DFT results

RPBE//r²SCAN+rVV10 predicts that the reaction Ca* + HfCl4(g) → [1 Hf in Ca's place, with 2 Cl adsorbed]* + CaCl2(g) at a top Ca atom (originally bonded to 5 O) on bare (100) facet of CaO (in-plane supercell area: 1.37 nm2) (remark: not checked against measurements) has a reaction energy of the conversion of -1.94 eV.
ωB97M-V//ωB97X-D3(BJ) gives the gas-phase dissociative ionization e⁻ + YCl3(py) → YCl2(py) + Cl⁺ + 2 e⁻ (py: pyridine) (remark: not checked against measurements) a thermochemical threshold energy at 0 K of 18.21 eV.
r²SCAN gives a Si dangling bond (backed by two Si and one O) with added H near the interface of Hf0.5Zr0.5O2/SiO2 on Si(001) (0.5 Å into the Si from interface 4, the lower (001) face of Si against SiO2) (remark: one site in one model; a lower structure may be missing; the same calculation in HSE06 missed its lab check) a passivation reaction energy (negative if exothermic) exchanging atoms with H2 molecules (Fermi level at mid-gap of Si) of -1.32 eV.
RPBE on rescaled r²SCAN geometries gives an unsupported (110) film with a thickness of 1.25 nm, made of PtAl2 (platinum dialuminide) (space group Fm-3m) (6-layer slab at 300 K, current in the [1-10] direction) (remark: not checked against measurements) a ballistic conductance per width of 10.1 G₀/nm, a ballistic conductance per cross-sectional area of 0.617 ×10¹⁵ S/m², a ratio to the bulk's ballistic conductance per area of 0.713 and a ratio to the bulk's conductivity (at the same constant relaxation time) of 0.525.